{"compound": "amorphous HfO₂ on an amorphous Al₂O₃ substrate", "system": "O atom (bonded to 3 Al at 1.80 to 1.82 Å; 2.4 Å from the defect's centre; 3.9 Å into the amorphous Al2O3 from the other interface) at an O vacancy (charge 0; 5.1 Å into the amorphous Al2O3 from the interface) in a stack", "method": "r²SCAN ΔSCF on HSE06 geometries", "remark": "atoms' shifts narrowly missed their lab check; one small model of the interface", "XPS binding-energy shift of O 1s from the same atom's defect-free value [eV]": 0.10}
{"compound": "amorphous SiO₂ on (001) β-Ga₂O₃", "system": "O atom (bonded to 2 Si at 1.61 to 1.62 Å with an angle of 136°; 6.1 Å into the amorphous SiO2 from the interface) in a stack", "method": "PBEsol ΔSCF on HSE06 geometries", "remark": "atoms' shifts narrowly missed their lab check; one small model of the interface; includes this model's interface dipole", "O 1s photoemission peak shift on the binding-energy scale, measured from the mean position inside the β-Ga₂O₃ [eV]": 1.06, "initial-state part of the O 1s shift (relative to the mean line inside the β-Ga2O3) [eV]": -0.51, "final-state (screening) part of the O 1s shift (relative to the mean line inside the β-Ga2O3) [eV]": 1.57}
{"compound": "amorphous InGaO_x (In/Ga = 3/1)", "system": "O atom (neighbours In at 2.08 Å (which has 6 O), In at 2.09 Å (6 O), In at 2.19 Å (6 O); 2.63 Å from the defect) at interstitial H (charge -1; as H on metal; nearest metals In at 1.8 Å, Ga at 2.1 Å, In at 2.7 Å, In at 2.9 Å and In at 3.3 Å)", "method": "LAK ΔSCF on r²SCAN geometries", "remark": "not checked against measurements; a learned potential made the glass; usually not the lowest form at this charge; without the cell's charged background, about 0.2 eV higher per unit of positive charge", "O 1s XPS binding energy shift vs. the mean over O atoms in the defect-free film [eV]": -0.94}
{"compound": "MgO", "space_group": "Fm3̄m, cubic", "system": "vacancy-Li pair (V_O–Li_Mg), charge -1, atom: O with 5 Mg at 2.04 to 2.08 Å and 1 Li at 2.17 Å, 2.2 Å from the defect", "method": "PBEsol ΔSCF on r²SCAN geometries", "remark": "such values missed their lab check", "ΔBE(O 1s) vs. defect-free bulk [eV]": -0.80}
{"compound": "SiO₂/GaN (polar faces)", "system": "O atom (bonded to 3 Ga at 1.96 to 2.03 Å; 0.1 Å from the defect's centre; 1.3 Å into the GaN from the interface at the Ga face (0001) of GaN) at an N vacancy (charge +1; 1.3 Å into the GaN from the interface at the Ga face (0001) of GaN) in a stack", "method": "PBEsol ΔSCF on HSE06 geometries", "remark": "atoms' shifts narrowly missed their lab check; one small model of the interface; atoms move off their sites", "XPS binding-energy shift of O 1s from the same atom's defect-free value [eV]": 1.66, "O 1s core-level shift in the initial-state approximation, with respect to the same atom in the absence of the defect [eV]": 2.87, "O 1s chemical shift due to final-state effects, relative to the same atom in the defect-free system [eV]": -1.21}
{"compound": "amorphous In-Ga-Zn-O (In:Ga:Zn = 1:1:4)", "system": "O atom (neighbours Zn at 1.94 Å (which has 5 O), Zn at 2.02 Å (4 O), In at 2.08 Å (5 O), Zn at 2.19 Å (4 O); 2.21 Å from the defect) at an O vacancy with one H 4.2 Å away (charge -1; as H on metal; the missing O was bonded to 1 In and 3 Zn; the metals nearest to the vacant site are Ga at 1.5 Å, In at 1.8 Å, Zn at 2.5 Å, Zn at 2.6 Å and Zn at 3.3 Å)", "method": "r²SCAN ΔSCF", "remark": "not checked against measurements; a learned potential made the glass; metals trap two of the electrons, and in HSE06 such forms are almost never as stable as charge +1; without the cell's charged background, about 0.2 eV higher per unit of positive charge", "O 1s XPS binding energy shift vs. the mean over O atoms in the defect-free film [eV]": -1.39}
{"compound": "amorphous GaZnO_x (Ga/Zn = 5/1)", "system": "O atom (of a hydroxyl; neighbours Ga at 1.90 Å (which has 4 O), Ga at 2.01 Å (5 O); H at 1.001 Å; 1.0 Å from the defect) at interstitial H (charge -1; as a hydroxyl; nearest metals Ga at 2.3 Å, Ga at 2.4 Å, Ga at 2.6 Å, Zn at 2.7 Å and Ga at 3.1 Å)", "method": "LAK ΔSCF on r²SCAN geometries", "remark": "a learned potential made the glass; metals trap two of the electrons; without the cell's charged background, about 0.2 eV higher per unit of positive charge", "O 1s XPS binding energy shift vs. the mean over O atoms in the defect-free film [eV]": 0.75}
{"compound": "SiO₂/4H-SiC(112̄0) interface", "system": "O atom (bonded to 2 Si at 1.61 to 1.62 Å with an angle of 116°; 4.1 Å from the defect's centre; 1.4 Å into the amorphous SiO2 from the interface) at Si on C's site (charge 0; 2.0 Å into the 4H-SiC from the interface) in a stack", "method": "r²SCAN ΔSCF on HSE06 geometries", "remark": "atoms' shifts narrowly missed their lab check; one small model of the interface", "O 1s binding energy shift relative to the average inside the defect-free amorphous SiO₂ [eV]": -0.84}